Ni$_3$Pt$_5$ (No. 35), -1% biaxial strain in the (100) plane by PBE → longest Ni–X distance (X = first-shell neighbor) 2.812 angstrom, out-of-plane strain ε$_⊥$ for the (100) orientation 0.965 %
TiNiGe2 (Pmn21), -0.75% biaxial strain in the (001) plane by r2SCAN → longest Ni–X distance (X = first-shell neighbor) 2.729 angstrom, out-of-plane strain ε$_⊥$ for the (001) orientation 0.454 %
Ni$_5$Pt$_4$Fe$_3$ (No. 38), +1.5% biaxial strain in the (010) plane by PBEsol → longest Ni–X distance (X = first-shell neighbor) 2.808 angstrom, out-of-plane strain ε$_⊥$ for the (010) orientation -1.215 %
Ni$_2$PAs (No. 12), at 4 GPa by PBEsol → longest Ni–X distance (X = first-shell neighbor) 2.571 angstrom, relative volume variation -2.246 %
PtPd2NiSi4 (Pm), +1.5% biaxial strain in the (001) plane by PBE → longest Ni–X distance (X = first-shell neighbor) 2.530 angstrom, out-of-plane strain ε$_⊥$ for the (001) orientation -1.599 %
nickel monosilicide (NiSi) (No. 59), -1.2% uniaxial strain along [010] by PBEsol → longest Ni–X distance (X = first-shell neighbor) 2.644 angstrom, average strain perpendicular to the loading direction 0.602 %
Ir5Ni3Ge4 (Pmm2), at 6 GPa by PBEsol → longest Ni–X distance (X = first-shell neighbor) 3.076 angstrom, relative volume variation -2.320 %
dinickel germanide (Ni$_2$Ge) (No. 62), +0.5% biaxial strain in the (100) plane by PBE → longest Ni–X distance (X = first-shell neighbor) 2.804 angstrom, out-of-plane strain ε$_⊥$ for the (100) orientation -0.651 %
Ni3Fe (Pmmn), +2% biaxial strain in the (001) plane by PBE → longest Ni–X distance (X = first-shell neighbor) 2.584 angstrom, out-of-plane strain ε$_⊥$ for the (001) orientation -1.557 %
CoNi2Cu (P2/m), -1.6% uniaxial strain along [010] by PBEsol → longest Ni–X distance (X = first-shell neighbor) 2.483 angstrom, average strain perpendicular to the loading direction 0.453 %
NiFeB$_2$ (No. 26), -1.5% uniaxial strain along [100] by PBE → longest Ni–X distance (X = first-shell neighbor) 2.165 angstrom, average strain perpendicular to the loading direction 0.539 %
PdNi3Ge4 (Pm), +1% uniaxial strain along [010] by PBE → longest Ni–X distance (X = first-shell neighbor) 2.896 angstrom, average strain perpendicular to the loading direction -0.373 %
Cu$_4$Ni (No. 12), -3% biaxial strain in the (001) plane by PBE → longest Ni–X distance (X = first-shell neighbor) 2.565 angstrom, out-of-plane strain ε$_⊥$ for the (001) orientation 3.526 %
Sn$_2$Ag$_3$Ni$_3$ (No. 6), -1.6% uniaxial strain along [100] by PBEsol → longest Ni–X distance (X = first-shell neighbor) 2.940 angstrom, average strain perpendicular to the loading direction 0.564 %